DFT results

Calculations on a periodic (110) heterostructure of rutile-structured TiO2 and GeO2 (1 and 1 cation planes in turn, stress-free, space group Pmmm, the ideal rutile cell's axes a ≤ b) with LDA (remark: not checked against measurements) yield a lattice constant a of 4.486 Å, a unit-cell edge length b of 4.486 Å, a c-axis lattice constant of 2.881 Å, a volume per formula unit of 28.99 Å³ and a largest deviation of α, β or γ from 90° of 0.1 deg.

Calculations on a substitutional Sb impurity at the Se site in orthorhombic GeSe with r2SCAN+rVV10 yield a Bader charge of the Sb atom in charge state +1 of 0.07 e, a Bader charge of the Sb atom in charge state 0 of -0.12 e and a Bader charge of the Sb atom in charge state -1 of -0.24 e.

With RPBE//rev-vdW-DF2, we obtain for the surface reaction CH2C_ads → CH2_ads + C_ads over Cu(111) an activation barrier relative to the adsorbed reactant of 2.77 eV.

Calculations on the RhH(PF3)2* fragmentation step giving RhH(PF3)* + PF3* on an Rh(111) slab with RPBE//rev-vdW-DF2 (remark: a bond is so stretched that an adsorbate may be little more than its pieces; a ligand is bound by another atom than usual) yield an activation barrier relative to the adsorbed reactant of 0.06 eV.

With ωB97M-V/SMD//B3LYP-D4, we obtain for the transformation of Si(OH)3(CH3) plus S(O)2(OH)(OOH) into Si(OH)3(OCH3) plus H2SO4 under aqueous conditions (in pure water, 1 M undissociated molecules, continuum solvation only) (remark: checked against only a few measurements) a free-energy change ΔG from reactants to products at 25 °C of -348.9 kJ mol⁻¹ and an electronic energy of reaction of -355.8 kJ mol⁻¹.

Calculations on the reaction N-H* + Ta(NtBu)(NEt2)3 → N-Ta(NtBu)(NEt2)2* + HNEt2 (first ligand exchange) on β-Si3N4(0001) surface with 6.0 NH2/nm² and 6.0 NH/nm² (slab model with a 1.50 nm² lateral cell) with transition-state theory on HSE06-D3(BJ)//r2SCAN+rVV10 (remark: r2SCAN+rVV10 missed its lab check on barriers) yield a log10(k/s⁻¹) from the adsorbed state at 100 °C of -5.0, a log10(k/s⁻¹) from the adsorbed state at 200 °C of -1.3, a log10(k/s⁻¹) from the adsorbed state at 300 °C of 1.1 and a log10(k/s⁻¹) from the adsorbed state at 400 °C of 2.9.

Calculations on a Ga atom (neighbours O at 1.81, 1.87, 1.97 and 2.17 Å; nearest metal Ga at 2.98 Å; 1.86 Å from the defect) at an O vacancy (charge +1; the missing O was bonded to 3 Ga; nearest metals Ga at 1.7 Å, Ga at 1.9 Å, Ga at 2.5 Å, Ga at 3.0 Å and Ga at 3.5 Å) in Ga2O3 (amorphous) with r2SCAN (remark: not checked against measurements; a learned potential made the glass; this method's Ga and In couplings were 30 to 70% too small in two measured radicals; the isotropic part lacks core polarization; this form is never the stable one in HSE06) yield a ⁶⁹Ga Fermi-contact hyperfine constant of 635 MHz, a smallest-magnitude ⁶⁹Ga A-tensor principal value of 591 MHz, a principal ⁶⁹Ga hyperfine coupling constant of intermediate magnitude of 595 MHz and a largest-magnitude principal value of the ⁶⁹Ga hyperfine tensor of 721 MHz.

With HSE06, we obtain for a substitutional Cl impurity at the N site in ScAl7N8 (space group Cm, no. 8) (ordered-alloy cell, site 2a, Al coordination number 4, mean interatomic distance to these Al atoms 1.94 Å) a minimum Cl–Al interatomic distance in charge state +2 of 2.34 Å, a Δr(Cl) from the lattice site, q = +2 of 0.08 Å, a minimum Cl–Al interatomic distance in charge state 0 of 2.21 Å, a Δr(Cl) from the lattice site, q = 0 of 0.71 Å, a minimum Cl–Al interatomic distance in charge state -1 of 2.16 Å and a Δr(Cl) from the lattice site, q = -1 of 0.81 Å.

Calculations on the reaction Si-CH3 + HCl → Si-Cl + CH4 of one molecule with one Si-CH3 bond in hydrogenated amorphous silicon carbide (a-SiC:H, 42 at.% H, Si40C44H60 cell) (average of 3 typical bonds) with r2SCAN on r2SCAN+rVV10 geometries (remark: barely checked against measurements; the glass is a bond-switching model; probably about 0.2 eV too low, to judge by coupled cluster on molecules; at some sites a higher saddle may lie on the way) yield a saddle-point energy (isolated molecule + pristine glass taken as zero) of 1.68 eV and an E_act with respect to the molecule's most favorable state next to the bond of 1.24 eV.

Calculations on the gas-phase reaction GaH2(NiPr2) → GaH + HNiPr2 with transition-state theory on r2SCAN-D4//PBE0-D3(BJ) (remark: not checked against measurements) yield a decadic logarithm of k∞ in s⁻¹ at a temperature of 200 °C of -11.2, a decadic logarithm of k∞ in s⁻¹ at a temperature of 300 °C of -6.9 and a decadic logarithm of k∞ in s⁻¹ at a temperature of 400 °C of -3.8.

Calculations on HCl on unpassivated NiO(100) (coverage 0.73 per nm², reacted: split into Cl (on Ni) and H (on O), 1 Cl-H bond opened) with r2SCAN+rVV10 (remark: no Hubbard U) yield a Bader charge of the adsorbate, summed over its original atoms of -0.08 e, an adsorption-induced vacuum level shift of 0.75 eV and an adsorbate spin magnetic moment from Hirshfeld partitioning (absolute value) of 0.06 μ_B.

Calculations on interstitial As in rutile SnO2 (space group P42/mnm) with r2SCAN with HSE06 band edges (remark: a lower state may be missing; an unsure finite-size correction; the host's gap may be too narrow; the guest may have taken a host atom's site) yield a charge-state transition level (+5/+3) referenced to the VBM of 1.27 eV and a charge-state transition level (+5/+3) under the CBM of 1.58 eV.

With RPBE ΔSCF on r2SCAN+rVV10 geometries, we obtain for a Cl atom (in Cl2Si; bonded to Si) of reacted SiH2Cl2 (split into Cl2Si (on Ru) and 2 × H (on Ru)) on bare Ru(0001) slab (0.99 nm⁻² coverage) (remark: its lab check passed, but had no case like this; other products may be lower) a Cl 2p3/2 BE (vs. EF, one-point calibration to experiment) of 198.91 eV.

Calculations on the reaction Hf-O + CH3OH → Hf-OCH3 + H-O of one molecule with one Hf-O bond in amorphous phase of HfO2 (single representative site, r(Hf–O) = 2.17 Å, 7 O on the attacked Hf, 4 Hf on the leaving O, angles to the bond 101°/106°/130°) with PBE0-D3(BJ) on r2SCAN+rVV10 geometries (remark: the same calculation in r2SCAN+rVV10 missed its lab check on reaction energies; a learned potential made the glass; other bonds change too; the search is unsure in glasses with a metal; the attacked bond doesn't fully break) yield an energy change on reaction, starting from the free gas and the gas-free glass (negative when favoured) of 2.78 eV.

Calculations on a hydroxyl's O at an O vacancy holding two H (charge +2) in amorphous In2O3 with LAK ΔSCF on r2SCAN geometries (remark: a learned potential made the glass; without the cell's charged background, about 0.2 eV higher per unit of positive charge) yield a mean O 1s core-level binding-energy shift over 4 sites (relative to the O mean in the defect-free film) of 2.29 eV, a XPS binding-energy shift of O 1s from the oxygen average in the defect-free film (lowest value among 4 sites) of 1.93 eV and a XPS binding-energy shift of O 1s from the oxygen average in the defect-free film (highest value among 4 sites) of 2.79 eV.

Calculations on Cl interstitial migration in Ta2N (space group P-31m, no. 162) (at rest Cl takes a site of N and pushes that atom out, in the fastest direction, within the (001) plane, under 1 bar each of HCl and H2, as if the solution stayed dilute and no compound formed) with RPBE + harmonic transition-state theory on rescaled r2SCAN geometries and vibrations (remark: not checked against measurements; the lowest interstitial has a host atom off its site, which may take a high barrier to reach; the small cell strains the saddle, raising its energy; reaching this path from the most stable site may cost more) yield a log10 P (permeability in atoms/m/s, T = 100 °C) of -80.3, a log10 P (permeability in atoms/m/s, T = 400 °C) of -37.3 and a log10 P (permeability in atoms/m/s, T = 800 °C) of -17.2.

With r2SCAN+rVV10, we obtain for the reaction O-H* + Ru(tmm)(CO)3 → O-Ru(CO)3(tmm·H)* (Ru(tmm)(CO)3 = tricarbonyl(trimethylenemethane)ruthenium) on hydroxylated m-ZrO2(-111) surface (4.5 bridging OH/nm²) (1.33 nm² of surface per supercell) a d(H–C) of the new bond in the product of 1.08 Å and a d(Ru–O) of the new bond in the product of 2.05 Å.

Calculations on Ca on Si's site in 4H-SiC (space group P63mc) (4H polytype, quasi-cubic (k) Si site, charge -2, no free-carrier scattering, 1e20 defects/cm³) with PBEsol (partly with r2SCAN force constants) + T-matrix and Boltzmann transport (remark: the same calculation in r2SCAN missed its lab check on dopants that give free carriers; from a small supercell, whose images affect the defect strongly) yield a mode-averaged phonon scattering rate at 2 THz due solely to defect-induced mass disorder of 0.016 ns⁻¹, a mode-averaged phonon scattering rate at 3 THz due solely to defect-induced mass disorder of 0.087 ns⁻¹, a mode-averaged phonon scattering rate at 4 THz due solely to defect-induced mass disorder of 0.32 ns⁻¹, a mode-averaged phonon scattering rate at 6 THz due solely to defect-induced mass disorder of 2.7 ns⁻¹, a mode-averaged phonon scattering rate at 8 THz due solely to defect-induced mass disorder of 21 ns⁻¹ and a mode-averaged phonon scattering rate at 12 THz due solely to defect-induced mass disorder of 18 ns⁻¹.

Calculations on the gas-phase silylation RuCp2 + SiH4 → Ru(SiH3)Cp + CpH with ωB97M-V//ωB97X-D3(BJ) (remark: not checked against measurements) yield a H(TS) − ΣH(isolated starting reactants) at 298 K for step 1 of 2 on the singlet path of 152.7 kJ mol⁻¹.

Calculations on an O atom (bonded to 1 In and 2 Ga; 3.56 Å from the defect) at an O vacancy holding one H (charge -1; as H on metal; the missing O was bonded to 2 Ga and 1 Zn; nearest metals Ga at 1.8 Å, Zn at 2.0 Å, Ga at 2.8 Å, Zn at 3.1 Å and Zn at 3.6 Å) in amorphous InGaZnO4 of low density (5.24 g/cm³) with r2SCAN (remark: not checked against measurements; a learned potential made the glass; it may ionize in a larger cell; metals trap two of the electrons, and in HSE06 such forms are almost never as stable as charge +1; without the cell's charged background, about 0.2 eV higher per unit of positive charge; with the core hole its sign may differ) yield an O 1s BE shift (initial state only) vs. mean O BE of the defect-free film of 0.38 eV and an initial-state contribution to the O 1s binding energy shift, referenced to the same atom with no defect present of -0.10 eV.

Calculations on tetragonal (P42/nmc) Hf0.5Zr0.5O2:Y with Y at a cation-site fraction of 12.5% and compensating V_O at an O-site fraction of 3.12% (Hf14Zr14Y4O62 SQS supercell, one configuration, matched to the polar phase's (111) plane at +2% biaxial strain, own lowest-energy orientation) with LDA (remark: not checked against measurements; the tetragonal cell is distorted, and is tetragonal only on average) yield a mean electronic dielectric constant of 5.17.

Calculations on the reaction Mo(cyclo[C(CH2)CHCHCHCHCH])(PhMe)* → Mo(PhMe)* + cyclo[C(CH2)CHCHCHCHCH]* on Mo(110) with rev-vdW-DF2 (remark: this method puts whole depositions too far uphill) yield a reaction energy relative to isolated adsorbed species, without coadsorbate interactions of -0.53 eV.

With RPBE, we obtain for Rh self-diffusion along the coincidence interface of Rh(111) with Ta-terminated WC-type TaN(0001) (domain-matched at 16:13 surface unit cells, 13.9° twist, TaN carrying strains of 1.5% and 1.5%) (remark: the same calculation in r2SCAN missed its lab check; an idealized interface) an Ea along [-101], with any defect formation energy included of 2.51 eV, an Ea along [1-21], with any defect formation energy included of 2.51 eV and a minimum activation energy over directions, referenced to bulk diffusion of -0.93 eV.

With CCSD(T)//ωB97X-D3(BJ), we obtain for the gas-phase ion-pair formation e⁻ + ScCl2(OMe) → ScCl(OMe)⁺ + Cl⁻ + e⁻ (remark: not checked against measurements) a thermodynamic energy threshold E_thr at 0 K of 8.16 eV.

With ωB97M-V/SMD//B3LYP-D4 with no outer waters, we obtain for [Pt(H2O)4]²⁺(aq) + NH2OH(aq) ⇌ [Pt(NH2OH)(H2O)3]²⁺(aq) + H2O (ligand, in any protonation state: hydroxylamine) (remark: this method missed its lab check; the method's mean absolute error on like measurements is 8.1 log units) a log₁₀ K_bind (25 °C) of 13.2 and a ΔrG° at 25 °C of -75.2 kJ mol⁻¹.

Calculations on lone Sb adatom on a suspended 1H-MoS2 sheet, one layer thick, with a 21.8° tilt boundary of pentagons and heptagons with Mo-Mo bonds (saddle-point geometry for through-sheet diffusion) with r2SCAN+rVV10 (remark: the saddle is unconfirmed) yield an out-of-plane distance from the centre plane of the sheet of 0.57 Å, a Bader charge of Sb of 0.52 e, a Hirshfeld magnetic moment of Sb of 0.07 μ_B, a total spin magnetic moment of 1 μ_B, a shortest antimony–sulfur distance of 2.42 Å and a shortest antimony–molybdenum distance of 2.56 Å.

With ωB97M-V//ωB97X-D3(BJ), we obtain for the reaction MnOCl(g) + e⁻ → MnO(g) + Cl⁻(g) (remark: not checked against measurements; spin-contaminated) a thermodynamic energy threshold E_thr at 0 K of 0.29 eV.

With r2SCAN-D4//ωB97X-D3(BJ), we obtain for the gas-phase dissociation VCl → V + Cl (remark: not checked against measurements; a ground state's spin is unsure) a bond dissociation energy at 0 K of 4.94 eV.

Calculations on Cu on V's site in V2N (space group P-31m) with r2SCAN yield a Bader charge on Cu of 0.09 e, a Cu magnetic moment of 0.0 μ_B, a defect relaxation volume of 0.6 Å³, a closest Cu-N contact of 2.04 Å and a closest Cu-V contact of 2.65 Å.

With ωB97M-V//ωB97X-D3(BJ), we obtain for the gas-phase dissociation ZnF(NH2)⁺ → Zn(NH2)⁺ + F (remark: not checked against measurements) a dissociation energy at 0 K of 3.76 eV.

With r2SCAN, we obtain for an O atom (bonded to 1 Ga and 2 Zn; to 4 Zn without the defect; 2.65 Å from the defect) at an O vacancy holding two H (charge 0; as two H on metals; the missing O was bonded to 2 Ga and 1 Zn; nearest metals Ga at 1.7 Å, Zn at 1.9 Å, Ga at 2.9 Å, Zn at 3.4 Å and Zn at 3.6 Å) in amorphous Ga-Zn oxide (Ga:Zn = 1:5) (remark: not checked against measurements; a learned potential made the glass; includes a lasting rearrangement of the glass; with the core hole its sign may differ) an O 1s BE shift (initial state only) vs. mean O BE of the defect-free film of -0.33 eV and an initial-state contribution to the O 1s binding energy shift, referenced to the same atom with no defect present of -0.09 eV.

Calculations on the reaction H* + H* → H2(g) (recombinative desorption) at two neighbouring rebonded atoms at a step's foot (Si-H and Si-H) on otherwise clean Si(001)-(2×1) with rebonded SB step edges (slab model with a 4.73 nm² lateral cell) with rev-vdW-DF2//r2SCAN+rVV10 (remark: not checked against measurements; a structure isn't fully relaxed; its electronic state is in doubt; other bonds change too; the steps were kept buckled, though a level form with spins is lower in some methods) yield a reaction energy to the separated products of 1.99 eV.